First-principles data

ZrO<sub>2</sub>(-111) (monoclinic, hydroxylated, bridging OH at 4.5 nm⁻²), surface Zr atom (bonded to 7 O; 2.0 Å below the surface's top heavy atom; one of 6 alike) | PBEsol ΔSCF on r²SCAN+rVV10 geometries (remark: its lab check passed, but had no case like this; less sure for a transition metal in a compound) | core-level Zr 3d5/2 binding-energy shift (relative to the substrate's own line) 0.14 eV